Calculated properties

## amorphous InGaZnO4 (cooled at 270 K/ps), O atom (neighbours Zn at 1.96 Å (which has 4 O), Zn at 1.98 Å (5 O), In at 2.08 Å (4 O), Zn at 2.13 Å (4 O); 3.28 Å from the defect) at an O vacancy (charge +1; the missing O was bonded to 2 In and 1 Ga; nearest metals In at 1.1 Å, In at 2.4 Å, Ga at 2.9 Å, Ga at 3.3 Å and Zn at 3.7 Å)
LAK on r2SCAN geometries results
remark: a learned potential made the glass; the structure isn't a minimum in HSE06; this form is never the stable one in HSE06
net s spin on the atom (in its PAW sphere): 0.006 electrons
net p spin on the atom (in its PAW sphere): 0.071 electrons

## amorphous Ga2O3, Ga atom (neighbours O at 1.85, 1.88, 1.92 and 2.22 Å; nearest metal Ga at 3.00 Å; 1.54 Å from the defect) with the most spin in its sphere at an O vacancy (charge +1; the missing O was bonded to 3 Ga; nearest metals Ga at 1.5 Å, Ga at 1.8 Å, Ga at 2.3 Å, Ga at 3.2 Å and Ga at 3.3 Å)
HSE06 on r2SCAN geometries results
remark: a learned potential made the glass; this form is never the stable one in HSE06
net s spin on the atom (in its PAW sphere): 0.061 electrons
net p spin on the atom (in its PAW sphere): 0.073 electrons
net d spin on the atom (in its PAW sphere): 0.016 electrons

## amorphous multicomponent oxide with In, Ga and Zn cations in a mole ratio of 1:3:2, In atom (neighbours O at 2.05, 2.06, 2.15, 2.20 and 2.33 Å; nearest metal Ga at 3.17 Å; 5.07 Å from the defect) at an O vacancy (charge +1; the missing O was bonded to 2 Ga and 1 Zn; nearest metals Ga at 1.8 Å, Ga at 1.9 Å, Zn at 2.7 Å, Ga at 3.5 Å and Zn at 3.6 Å)
r²SCAN results
remark: a learned potential made the glass; this form is never the stable one in HSE06
net s spin on the atom (in its PAW sphere): 0.002 electrons
net p spin on the atom (in its PAW sphere): 0.003 electrons
net d spin on the atom (in its PAW sphere): 0.001 electrons

## amorphous In-Ga-Zn oxide (In:Ga:Zn = 1:4:1), Ga atom (neighbours O at 1.84, 1.84, 1.89 and 2.08 Å; nearest metal Ga at 2.89 Å; 2.14 Å from the defect) at an O vacancy (charge +1; the missing O was bonded to 1 In, 1 Ga and 1 Zn; nearest metals In at 2.0 Å, Ga at 2.1 Å, Zn at 2.2 Å, Ga at 3.3 Å and Ga at 3.7 Å)
r²SCAN results
remark: a learned potential made the glass; this form is never the stable one in HSE06
net s spin on the atom (in its PAW sphere): 0.009 electrons
net p spin on the atom (in its PAW sphere): 0.013 electrons
net d spin on the atom (in its PAW sphere): 0.007 electrons

## amorphous In-Ga-Zn oxide (In:Ga:Zn = 1:2:1), O atom (neighbours Zn at 1.93 Å (which has 4 O), Ga at 1.99 Å (5 O), In at 2.15 Å (5 O), In at 2.21 Å (4 O); 3.57 Å from the defect) at an O vacancy holding one H (charge 0; as H on metal; the missing O was bonded to 1 In and 2 Ga; nearest metals Ga at 1.9 Å, In at 2.6 Å, Ga at 2.7 Å, In at 3.0 Å and In at 3.6 Å)
LAK on r2SCAN geometries results
remark: a learned potential made the glass; this form is never the stable one in HSE06
net s spin on the atom (in its PAW sphere): 0.006 electrons
net p spin on the atom (in its PAW sphere): 0.055 electrons

## amorphous Ga-Zn oxide (Ga:Zn = 5:1), Zn atom (neighbours O at 1.89, 1.92 and 1.97 Å; nearest metal Ga at 2.91 Å; 2.0 Å from the defect) at an O vacancy holding one H (charge 0; as H on metal; the missing O was bonded to 2 Ga and 1 Zn; nearest metals Ga at 1.8 Å, Zn at 2.0 Å, Ga at 2.2 Å, Ga at 2.6 Å and Ga at 2.8 Å)
r²SCAN results
remark: a learned potential made the glass; this form is never the stable one in HSE06
net s spin on the atom (in its PAW sphere): 0.031 electrons
net p spin on the atom (in its PAW sphere): 0.035 electrons
net d spin on the atom (in its PAW sphere): 0.009 electrons

## amorphous multicomponent oxide with In, Ga and Zn cations in a mole ratio of 3:1:1, In atom (neighbours O at 2.20, 2.22, 2.26, 2.28, 2.29, 2.30 and 2.50 Å; nearest metal In at 3.10 Å; 4.39 Å from the defect) at an O vacancy (charge +1; the missing O was bonded to 3 In; nearest metals In at 2.0 Å, In at 2.1 Å, In at 2.3 Å, In at 3.3 Å and Ga at 3.6 Å)
r²SCAN results
remark: a learned potential made the glass; it may ionize in a larger cell; this form is never the stable one in HSE06
net s spin on the atom (in its PAW sphere): 0.006 electrons
net p spin on the atom (in its PAW sphere): 0.000 electrons
net d spin on the atom (in its PAW sphere): 0.000 electrons

## amorphous In-Ga-Zn oxide (In:Ga:Zn = 1:3:6), In atom (neighbours O at 2.12, 2.13, 2.18, 2.24, 2.25 and 2.33 Å; nearest metal Zn at 2.94 Å; 4.27 Å from the defect) at an O vacancy (charge +1; the missing O was bonded to 1 Ga and 3 Zn; nearest metals Ga at 1.7 Å, Zn at 2.1 Å, Zn at 2.4 Å, Zn at 2.7 Å and Zn at 3.3 Å)
HSE06 on r2SCAN geometries results
remark: a learned potential made the glass; this form is never the stable one in HSE06
net s spin on the atom (in its PAW sphere): 0.004 electrons
net p spin on the atom (in its PAW sphere): 0.002 electrons
net d spin on the atom (in its PAW sphere): 0.001 electrons